First-principles data

| Compound | Space group | Functional | Result |
|---|---|---|---|
| IrMnRuSn | F-43m | r2SCAN | imaginary part of the interband dielectric function at 0.5 eV 20; imaginary part of the interband dielectric function at 0.75 eV 15; imaginary part of the interband dielectric function at 1 eV 19; imaginary part of the interband dielectric function at 1.25 eV 17; imaginary part of the interband dielectric function at 1.5 eV 17; imaginary part of the interband dielectric function at 2 eV 15 |
| Ni3Si5Tb2 | Ibam | r2SCAN | bulk modulus B0 145 GPa |